Computed values

Formula  Space group  System  Theory  Remark  Result
bixbyite In2O3  Ia-3  Ga on In's site next to Mo on In's site, charge +1, spin 1, on the In site with 6 O at a mean 2.18 Å and the In site with 6 O at a mean 2.19 Å, about C1 symmetry, nucleus: In with 6 O at 2.16 to 2.27 Å, 3.38 Å from the atom with the most spin  DD-PBE0 on HSE06 geometries  -  NQCC of ¹¹⁵In 179 MHz; atomic spin population (Voronoi partitioning) 0.010 electrons
baddeleyite-type HfO2  -  (In_Hf–Cu_i) defect complex, charge -1, spin 1/2, about C1 symmetry, nucleus: In with 7 O at 2.16 to 2.34 Å and 1 Cu at 2.58 Å, part of the defect, 2.58 Å from the atom with the most spin  DD-PBE0 on HSE06 geometries  this charge is never the stable one  NQCC of ¹¹⁵In -81.2 MHz; atomic spin population (Voronoi partitioning) 0.001 electrons
rutile SnO2  P42/mnm  In on Sn's site, charge +1, spin 1, about C2v symmetry, nucleus: In with 6 O at 2.06 to 2.31 Å, part of the defect, 2.3 Å from the atom with the most spin  hybrid DFT (HSE06)  -  NQCC of ¹¹⁵In 228 MHz; EFG asymmetry parameter η 0.06; atomic spin population (Voronoi partitioning) -0.009 electrons; s-projected spin magnetization within the atom's PAW sphere -0.004 electrons; local p-channel spin population (PAW-sphere projection) -0.008 electrons; d-orbital spin population in the atom's PAW sphere -0.002 electrons